DFT results

[MACE-MPA-0 (machine-learned potential)] Fe₃Ni₆GeSi₂ [P3̄m1, No. 164]: C11 = 257.5 GPa, C12 = 149.8 GPa, C13 = 113.7 GPa, C33 = 293.3 GPa, C44 = 18.36 GPa
[PBE] Li₂O [Pn3̄m, No. 224] (remark: doubtful: the cell is unstable against strain in DFT): C11 = 45.38 GPa, C12 = 52.30 GPa, C44 = 32.24 GPa
[LDA] CeOSe [F-43m] (remark: doubtful: the cell is unstable against strain in DFT): C11 = 157.6 GPa, C12 = 73.30 GPa, C44 = -654.4 GPa
[PET-OMat-S (machine-learned potential)] LaLi₆Sc [R3̄m, No. 166]: C11 = 27.30 GPa, C12 = 19.91 GPa, C13 = 15.83 GPa, C33 = 28.82 GPa, C44 = 1.84 GPa
[PET-OMat-S (machine-learned potential)] Au₂Ni₂In [P3m1, No. 156]: C11 = 127.8 GPa, C12 = 113.3 GPa, C13 = 88.04 GPa, C33 = 150.1 GPa, C44 = -9.46 GPa
[SevenNet-l3i5 (machine-learned potential)] InZnAs [F-43m]: C11 = 18.88 GPa, C12 = 32.97 GPa, C44 = -23.05 GPa
[PBE] AgBi₂ [P6/mmm, No. 191] (remark: doubtful: the cell is unstable against strain in DFT): C11 = 46.96 GPa, C12 = 84.52 GPa, C13 = 19.21 GPa, C33 = 112.8 GPa, C44 = -5.42 GPa
[PET-OMat-S (machine-learned potential)] Au₄NBr [P4̄3m, No. 215]: C11 = 54.17 GPa, C12 = 59.13 GPa, C44 = 7.05 GPa
[SevenNet-0+D3(BJ) (machine-learned potential)] Cu₂S [Pn3̄m, No. 224]: C11 = 61.36 GPa, C12 = 73.29 GPa, C44 = -13.35 GPa
[PET-OMat-S (machine-learned potential)] Ru₇Co [Im3̄m, No. 229]: C11 = 38.30 GPa, C12 = 324.3 GPa, C44 = 137.6 GPa
[MACE-MPA-0 (machine-learned potential)] Ru₃Cu₃Al₂ [R3̄m, No. 166]: C11 = 268.4 GPa, C12 = 171.8 GPa, C13 = 103.7 GPa, C33 = 326.1 GPa, C44 = 22.78 GPa
[PBE+D3(BJ)] NbMoSe2Te2 [P-6m2] (remark: doubtful: the cell is unstable against strain in DFT): C11 = 57.51 GPa, C12 = 73.74 GPa, C13 = 24.59 GPa, C33 = 57.33 GPa, C44 = 22.24 GPa
[SevenNet-0 (machine-learned potential)] Rb₃AgO₂ [R3̄c, No. 167]: C11 = 28.47 GPa, C12 = 16.44 GPa, C13 = 15.21 GPa, C33 = 51.70 GPa, C44 = 1.30 GPa
[PET-MAD-S 1.6 (machine-learned potential)] K₂CuBiF₆ [P4/mmm, No. 123]: C11 = 130.3 GPa, C12 = 29.61 GPa, C13 = 23.96 GPa, C33 = 38.11 GPa, C44 = -6.55 GPa
[MACE-MPA-0 (machine-learned potential)] FePdAgIn [F4̄3m, No. 216]: C11 = 112.3 GPa, C12 = 120.4 GPa, C44 = 59.24 GPa
[MACE-MPA-0 (machine-learned potential)] CuFeC₂O₆ [R3̄, No. 148] (remark: doubtful: the cell is unstable against strain in DFT): C11 = 114.1 GPa, C12 = 157.9 GPa, C13 = 59.03 GPa, C33 = 123.8 GPa, C44 = -35.45 GPa